According to vdW-DF3-opt2, orthorhombic GeSc2Zn3 in Fmmm has a density of states within about 0.4 eV of the Fermi level of 0.558 states/eV per atom.

At the GGA-PBEsol level, neutral In on the Pt site in cubic GaIn8Pt3 in Pm-3m (supercell of 24 atoms) shows a density of states within about 0.4 eV of the Fermi level of 0.311 states/eV per atom.

According to SCAN, hexagonal Rh3W in P63/mmc has a density of states within about 0.4 eV of the Fermi level of 0.663 states/eV per atom.

According to r2SCAN+SOC, Au2Ag7 in P-31m (remark: doubtful) has a density of states within about 0.4 eV of the Fermi level of 0.281 states/eV per atom.

At the GGA-PBEsol level, Cu at the Pd position (12-fold site) in tetragonal Pd5SiY in P4/mmm (substituted fraction x = 1/20) shows a density of states within about 0.4 eV of the Fermi level of 0.178 states/eV per atom.

According to OFR2, Mo substituting for Nb in NbMnPd2 in P4/mmm (1 in 8) (remark: doubtful) has a density of states within about 0.4 eV of the Fermi level of 0.534 states/eV per atom, a spin polarisation near the Fermi level of -70.88 %, a net spin moment of the cell of 13.86 μB and a largest spin moment on one atom of 3.163 μB.

At the GFN1-xTB (tight binding) level, a neutral interstitial Li atom in trigonal Pt5S3Se6Te in P3m1 (supercell of 45 atoms) shows a density of states within about 0.4 eV of the Fermi level of 0.323 states/eV per atom.

At the r2SCAN meta-GGA level, a neutral native Zr interstitial in tetragonal PdPt3Si4Zr2 in P-4m2 (supercell of 40 atoms) shows a density of states within about 0.4 eV of the Fermi level of 0.397 states/eV per atom.

At the DFT-LDA level, trigonal Te6Ti2Zr in P-31m shows a density of states within about 0.4 eV of the Fermi level of 0.515 states/eV per atom.

At the DFT-LDA level, AlB2-type B2Y in P6/mmm shows a density of states within about 0.4 eV of the Fermi level of 0.365 states/eV per atom.

According to HSE06 hybrid DFT, tetragonal CuTi2W in P4/mmm has a density of states within about 0.4 eV of the Fermi level of 0.762 states/eV per atom.

According to rev-vdW-DF2, a neutral Rh vacancy in Ca2RhAl3 in R-3m (24-atom cell) has a density of states within about 0.4 eV of the Fermi level of 0.527 states/eV per atom.

At the HSE06+D3(BJ) level, P substituting for S (site 2 of 4) in ZrMo3S8 in Imm2 (1 in 16) shows a density of states within about 0.4 eV of the Fermi level of 0.222 states/eV per atom.

At the HSE06 hybrid DFT level, Mo6C5 in C2/m shows a density of states within about 0.4 eV of the Fermi level of 0.487 states/eV per atom.

At the GGA-PBEsol level, Pb at the Al position in rhombohedral AlBaMgPd in R3m (substituted fraction x = 1/8) shows a density of states within about 0.4 eV of the Fermi level of 0.730 states/eV per atom.

According to GGA-PBEsol, Se at the O position (site 1 of 2) in tetragonal Nb4O5 in P42/nmc (substituted fraction x = 1/20) has a density of states within about 0.4 eV of the Fermi level of 0.324 states/eV per atom.

According to MVS, tetragonal B4Fe10GaGe in I422 has a density of states within about 0.4 eV of the Fermi level of 0.462 states/eV per atom, a spin polarisation near the Fermi level of -43.53 % and a largest spin moment on one atom of 2.683 μB.

According to TASK, Fe substituting for Si in Hf5Si3 in P63/mcm (5.56% Fe) has a density of states within about 0.4 eV of the Fermi level of 0.449 states/eV per atom, a spin polarisation near the Fermi level of -3.49 %, a net spin moment of the cell of 2.49 μB and a largest spin moment on one atom of 2.776 μB.

According to GGA-PBEsol, orthorhombic Al2As3In2N in Amm2 has a density of states within about 0.4 eV of the Fermi level of 0.170 states/eV per atom.

At the vdW-DF2 level, a neutral vacant Cu site (site 3 of 4) in tetragonal Cu9Pd2Rh in P4/mmm (supercell of 48 atoms) shows a density of states within about 0.4 eV of the Fermi level of 0.555 states/eV per atom.

At the vdW-DF3-opt1 level, neutral Pd on the In site in rhombohedral Ba2InPd3 in R-3m (supercell of 24 atoms) shows a density of states within about 0.4 eV of the Fermi level of 0.421 states/eV per atom.

At the BEEF-vdW level, orthorhombic AgSn5 in Fmmm shows a density of states within about 0.4 eV of the Fermi level of 0.454 states/eV per atom.

According to r2SCAN meta-GGA, Mn at the Mg position (site 1 of 2) in monoclinic Mg3Sc4Se8 in C2/m (substituted fraction x = 1/6) has a density of states within about 0.4 eV of the Fermi level of 0.323 states/eV per atom, a spin polarisation near the Fermi level of -1.51 %, a net spin moment of the cell of 4.854 μB and a largest spin moment on one atom of 4.438 μB.

At the HSE03 level, monoclinic La2O6PdSc in C2/m (remark: doubtful: the average over energy may be far from the value at the Fermi level itself, and can even change the other way) shows a density of states within about 0.4 eV of the Fermi level of 0.244 states/eV per atom.

At the r2SCAN+SOC level, a neutral vacant Ti site in tetragonal Mo3TiV4 in P4/mmm (supercell of 32 atoms) shows a density of states within about 0.4 eV of the Fermi level of 1.163 states/eV per atom.

According to optB88-vdW, NaCl-type InSe has a density of states within about 0.4 eV of the Fermi level of 0.463 states/eV per atom.

According to r2SCAN meta-GGA, tetragonal CrPd8 in I4/mmm has a density of states within about 0.4 eV of the Fermi level of 1.252 states/eV per atom, a spin polarisation near the Fermi level of 35.83 % and a largest spin moment on one atom of 2.971 μB.

At the r2SCAN+SOC level, a neutral Pt-on-Ti antisite (15-fold site) in Ti5Pt3 in P63/mcm (32-atom cell) shows a density of states within about 0.4 eV of the Fermi level of 0.936 states/eV per atom.

According to r2SCAN+rVV10, Ga at the Ti position in monoclinic Te4TiZr in P2/m (substituted fraction x = 1/4) has a density of states within about 0.4 eV of the Fermi level of 0.351 states/eV per atom.

At the r2SCAN+D3(BJ)-ATM level, tetragonal As3La2PPd4 in P-4m2 shows a density of states within about 0.4 eV of the Fermi level of 0.351 states/eV per atom.

At the GGA-PBEsol level, a neutral vacant Zn site (site 3 of 3) in tetragonal NbZn5Zr4 in P4/mmm (supercell of 40 atoms) shows a density of states within about 0.4 eV of the Fermi level of 0.709 states/eV per atom.

At the rev-vdW-DF2 level, Re at the Ti position in hexagonal STi in P-6m2 (substituted fraction x = 1/18) shows a density of states within about 0.4 eV of the Fermi level of 0.416 states/eV per atom.